Simulation summary

DFT (r2SCAN) predicts that Ho and K on each other's sites in KHo(CO3)2 (C2/c) (charge: 0) has an energy to exchange two nearby atoms of 2.26 eV.

DFT (r2SCAN) predicts that the Ir–Sr antisite pair in rhombohedral Sr4IrO6 (R-3c) (charge: 0) has an energy to exchange two nearby atoms of 2.81 eV.

r²SCAN+rVV10 gives Sn and Te on each other's sites in SnTe (Pnma) (charge: 0) an energy to exchange two nearby atoms of 2.02 eV.

DFT (r2SCAN) gives B and Co on each other's sites in YCo2B2 (I4/mmm) (charge: 0) an energy to exchange two nearby atoms of 3.56 eV.

r²SCAN+rVV10 gives the Mo–Se antisite pair in 3R-MoSe2 (charge: 0) an energy to exchange two nearby atoms of 8.01 eV.

DFT (r2SCAN) predicts that the Mg–Y antisite pair in hexagonal Y3Mg7Ru (P63/mmc) (charge: 0) has an energy to exchange two nearby atoms of 0.78 eV.

DFT (r2SCAN) predicts that the Al–Si antisite pair in trigonal AlSiCN (P3m1) (charge: 0) has an energy to exchange two nearby atoms of 1.19 eV.

DFT (r2SCAN) gives Cu and Tl on each other's sites in TlCuPO4 (C2/c) (charge: 0) (remark: ends as another defect, in which an exchanged atom lies far from the site that it was given) an energy to exchange two nearby atoms of 2.54 eV.